DFT results

| Crystal | Case | Method | Remark | NQCC C_Q for Ga-71 [MHz] |
|---|---|---|---|---|
| low-density amorphous InGaZnO4 (5.24 g/cm³) | Ga atom (bonded to 4 O; 2.19 Å from the defect) at an O vacancy (charge +2; the missing O was bonded to 1 Ga and 2 Zn; nearest metals Zn at 1.9 Å, Zn at 2.0 Å, Ga at 2.2 Å, Zn at 3.3 Å and Ga at 3.5 Å) | HSE06 on r2SCAN geometries | such values missed their lab check; a learned potential made the glass | 31.3 |